{"formula": "fluorite-type RaF₂", "case": "electrons in the conduction band", "xc": "HSE06 + SOC", "maximum PF/τ at 300 K [×10¹⁰ W/(m K² s)]": 2.7, "maximum PF/τ at 600 K [×10¹⁰ W/(m K² s)]": 7.6, "maximum PF/τ at 900 K [×10¹⁰ W/(m K² s)]": 14}
{"formula": "RuTeSe", "sg": "P2₁3, no. 198", "xc": "r2SCAN meta-GGA", "mean vibrational wavenumber of the Ru sublattice [cm⁻¹]": 196, "mean vibrational wavenumber of the Te sublattice [cm⁻¹]": 162, "mean vibrational wavenumber of the Se sublattice [cm⁻¹]": 190}
{"formula": "ZrTi₄N₆", "sg": "Cmcm, no. 63", "xc": "DFT (PBEsol)", "maximum phonon energy [meV]": 85}
{"formula": "KY₂CuS₄", "sg": "Cmcm, no. 63", "case": "600 K", "xc": "r2SCAN meta-GGA", "κL along a [W/m·K]": 2.0, "b-direction phonon thermal conductivity kph [W/m·K]": 1.2, "lattice part of the thermal conductivity along c [W/m·K]": 1.4}
{"formula": "Cu₄CrSe₄", "sg": "I4̄2m, no. 121", "case": "300 K", "xc": "r2SCAN meta-GGA", "size of cubic forces relative to harmonic forces in per cent for classical thermal motion": 27, "percent of heat-carrying phonon scattering due to four-phonon processes": 13, "percentage of κ_lat carried by phonon coherences": 4}
{"formula": "YPS", "sg": "Pnma, no. 62", "xc": "HSE06 + SOC", "intrinsic Seebeck coefficient at 600 K [μV/K]": -505, "intrinsic Seebeck coefficient at 900 K [μV/K]": -388}
{"formula": "LaGaF6", "sg": "R-3m", "xc": "r2SCAN meta-GGA", "remark": "has imaginary modes; without LO-TO splitting", "highest-frequency Γ mode without LO–TO splitting [cm⁻¹]": 604}
{"formula": "SiTe", "sg": "Cm, no. 8", "case": "electrons in the conduction band", "xc": "HSE06 + SOC", "Seebeck coefficient (1e+18 cm⁻³ doping, 600 K) [μV/K]": -610, "Seebeck coefficient (1e+19 cm⁻³ doping, 600 K) [μV/K]": -413, "Seebeck coefficient (1e+20 cm⁻³ doping, 600 K) [μV/K]": -228, "Seebeck coefficient (1e+21 cm⁻³ doping, 600 K) [μV/K]": -79}